| Formula | Case | Method | Remark | Morse-estimated fundamental ν$_{01}$ [cm^-1] |
|---|---|---|---|---|
| Q³ α-cristobalite SiO$_2$(101) surface (4.9 SiOH nm⁻²) | band of the O-H stretch of weakly hydrogen-bonded OH bonded to Si (the higher in wavenumber of 2 such; 2 modes per cell) at the reacting site after the step O-SiMe3* + AlCl3 → O-AlCl2* + SiMe3Cl (earlier: SiMe3(NMe2) binds at O-H and loses NMe2 as HNMe2), cell area 1.6 nm² | r²SCAN+rVV10 | such values missed their lab check in r2SCAN+rVV10; the product may have lower forms; rough for a hydrogen-bonded group | 3556 |
| a-Si$_3$N$_4$ with 4.3 NH$_2$ sites/nm² and 4.3 NH sites/nm² | band of the antisymmetric N-H stretch of weakly hydrogen-bonded NH2 bonded to Hf and Si (one mode per cell) at the reacting site after the step N-H* + HfCl4 → N-HfCl3* + HCl, cell area 1.2 nm² | r²SCAN+rVV10 | such values missed their lab check in r2SCAN+rVV10; one small patch, and a learned potential made the glass; the product may have lower forms; rough for a hydrogen-bonded group | 3373 |